DFT results

compound; symmetry; case; functional; result
MgCdO2; P3m1; -; a fit to the RPA's screening (on r²SCAN's bands); inverse range of the screening 1.32 Å⁻¹
PdTeI; P42/mmc; -; r²SCAN+rVV10; formation energy -0.3 eV per atom
PrMg2Ni9; R-3m; -; DFT-r2SCAN; formation energy -0.2 eV per atom
MoZnTeO6; P21212, #18; -; r²SCAN+D4; exfoliation energy 29.16 meV/Å²
CdBaAs2O7; P-1, #2; -; r²SCAN+rVV10; "shear modulus 29 GPa; Young's modulus 77 GPa"
Ti15SnS32; R-3m; -; r²SCANh; "density 3.23 g/cm³; energy above competing phases 30 meV/atom"
Ta3Tb2Si4; P21/c, #14; -; DFT-r2SCAN; bulk modulus 158 GPa
InCu2O4; I41/a, #88; -; r²SCAN+U; formation energy -1.1 eV per atom
IrErP; Pnma, #62; -; DFT-r2SCAN; formation energy -1.3 eV per atom
Fe2USiC; Cmcm, #63; -; DFT-r2SCAN; volume 14 Å³ per atom
ScHf; P-6m2; (10-11) surface; DFT-PBEsol; surface energy 1.6 J/m²
HfSc16Bi15S48; R3, #146; -; DFT-r2SCAN; formation energy -1.3 eV per atom